Si on Hf's site in HfZrO4 in P-1 (an ordered alloy) was studied in r²SCAN (remark: this charge state isn't settled), where its distance between Si and its nearest neighbor O in the +4 charge state equals 1.68 Å and its off-centre displacement of the Si atom at charge +4 equals 0.58 Å.